DFT results

PBEsol ΔSCF on HSE06 geometries predicts that an O atom (bonded to 2 Si at 1.63 to 1.65 Å with an angle of 124°; 3.1 Å from the defect's centre; 0.3 Å into the amorphous SiO2 from the interface) at interstitial H (charge -1; 1.2 Å into the amorphous SiO2 from the interface) in a stack of 4H-SiC(1-100) with an overlayer of SiO2 (remark: atoms' shifts narrowly missed their lab check; one small model of the interface; its carriers may lie in a trap of the stack's own; atoms move off their sites; the H stays a proton, with its electrons on the stack's own atoms) has an O 1s binding energy shift relative to the average inside the defect-free amorphous SiO2 of -1.00 eV, an initial-state component of the O 1s binding-energy shift, referenced to the average peak position inside the pristine a-SiO2 of -0.28 eV and an O 1s binding energy shift arising from final-state effects, relative to the average line inside the amorphous SiO2 in the absence of the defect of -0.72 eV.